Simulation summary

Ra2MgMoO6 [Fm-3m] by DFT (r2SCAN) -> rms displacement along one axis at 298 K (Ra) 0.072 Å, rms displacement along one axis at 298 K (Mg) 0.082 Å, rms displacement along one axis at 298 K (Mo) 0.056 Å, rms displacement along one axis at 298 K (O) 0.079 Å